Computed values

At the HSE06 hybrid DFT level, Cr on Ge's site in Ag2HgGeS4 (I-42m) shows a (0/-1) defect level above the top of the valence band of 0.99 eV and a (0/-1) defect level below the bottom of the conduction band of 0.24 eV.